First-principles data

* V_O–2H complex near the interface of a-SiO₂ on a-InGaZnO₄, depth in a-InGaZnO₄ = 1.3 Å, relative to interface 1: r²SCAN (remark: one site in one model; the passivant doesn't stay bonded at the defect; this method missed its lab check) O–H interatomic distance, q = +4 1.024 Å, harmonic O-H stretching-mode wavenumber (q = +4) 2565 1/cm, anharmonically corrected O-H stretching frequency, q = +4 2070 1/cm, harmonic ω(O-D) at charge state +4 1868 1/cm, anharmonic O–D stretching-mode wavenumber (q = +4) 1594 1/cm
* an O vacancy with added 2 H near the interface of amorphous Al2O3 on amorphous InGa3Zn2O8, 1.2 Å into the amorphous Al2O3 from interface 1: r²SCAN (remark: one site in one model; the passivant doesn't stay bonded at the defect; its depth differs with its charge; this method missed its lab check) O–H interatomic distance, q = +4 0.982 Å, harmonic O-H stretching-mode wavenumber (q = +4) 3363 1/cm, anharmonically corrected O-H stretching frequency, q = +4 3076 1/cm, harmonic ω(O-D) at charge state +4 2449 1/cm, anharmonic O–D stretching-mode wavenumber (q = +4) 2297 1/cm
* substitutional Hf on an Ga site with added H near the amorphous Al₂O₃/amorphous InGaZnO₄ interface, depth in a-InGaZnO₄ = 3.8 Å, relative to interface 1: r²SCAN (remark: one site in one model; this method missed its lab check) O–H interatomic distance, q = +2 0.977 Å, harmonic O-H stretching-mode wavenumber (q = +2) 3481 1/cm, anharmonically corrected O-H stretching frequency, q = +2 3226 1/cm, harmonic ω(O-D) at charge state +2 2534 1/cm, anharmonic O–D stretching-mode wavenumber (q = +2) 2400 1/cm
* amorphous Al₂O₃/bixbyite In₂O₃(001) heterostructure containing a near-interface Fe_In center with extra H, 3.7 Å from interface 1, on the bixbyite In₂O₃ side: r²SCAN (remark: one site in one model; this method missed its lab check) O–H interatomic distance, q = +1 0.984 Å, harmonic O-H stretching-mode wavenumber (q = +1) 3347 1/cm, anharmonically corrected O-H stretching frequency, q = +1 3067 1/cm, harmonic ω(O-D) at charge state +1 2436 1/cm, anharmonic O–D stretching-mode wavenumber (q = +1) 2289 1/cm
* substitutional Mg on an In site with added H near the amorphous HfO₂/amorphous In₂O₃ interface, depth in a-In₂O₃ = 3.0 Å, relative to interface 1: r²SCAN (remark: one site in one model; its depth differs with its charge; this method missed its lab check) O–H interatomic distance, q = +2 0.979 Å, harmonic O-H stretching-mode wavenumber (q = +2) 3480 1/cm, anharmonically corrected O-H stretching frequency, q = +2 3234 1/cm, harmonic ω(O-D) at charge state +2 2533 1/cm, anharmonic O–D stretching-mode wavenumber (q = +2) 2404 1/cm